DFT-r2SCAN gives hydrogen at an interstitial site near the junction of monoclinic-phase HfO2(001) and amorphous SiO2 (in monoclinic-phase HfO2 at 4.7 Å from interface 1, the +1 state bonding to 1 O and the -1 state to 3 Hf) (remark: one site in one model; a metastable level in HSE06; the H stays a proton, with its electrons on the stack's own atoms; the same calculation in HSE06 missed its lab check) a height of the +1/0 charge-state transition level above the valence band maximum of monoclinic HfO2 of 4.48 eV and a height of the 0/-1 charge-state transition level above the valence band maximum of monoclinic HfO2 of 1.97 eV.